Task: estimate the LAK with a full core hole on r²SCAN geometries result for an O atom (of a hydroxyl; neighbours In at 2.22 Å (which has 6 O), In at 2.29 Å (6 O), In at 2.36 Å (7 O); H at 0.971 Å; 0.97 Å from the defect) at interstitial H (charge +1; as a hydroxyl; nearest metals In at 2.7 Å, Ga at 2.7 Å, In at 2.8 Å, In at 2.8 Å and Ga at 3.2 Å) in In-Ga-Zn oxide (amorphous, 4:2:3 metal atomic ratio) (remark: such values missed their lab check; a learned potential made the glass).
Answer: O K-edge NEXAFS onset shift referenced to the same atom without the defect 2.03 eV and O K-edge XAS centroid shift vs. the same atom in the defect-free structure 0.88 eV